{"compound": "ordered Hf0.5Zr0.5N", "space_group": "P4/mmm", "system": "at the lattice parameters of HfTiN2", "method": "DFT-PBE", "density of states within about 0.2 eV of the Fermi energy [states/eV per atom]": 0.276, "average Fermi velocity [10⁵ m/s]": 11.08, "G_VRH [GPa]": 201.6, "aggregate Young's modulus Y (VRH) [GPa]": 516.2, "elastic constant C11 [GPa]": 651.1, "elastic constant C12 [GPa]": 371.6}
{"compound": "rutile VO2", "space_group": "P42/mnm", "method": "DFT-PBE", "density of states within about 0.2 eV of the Fermi energy [states/eV per atom]": 0.512, "DOS spin polarization near E_F [%]": 96.57, "maximum spin magnetic moment on a single atom [μ_B]": 0.839}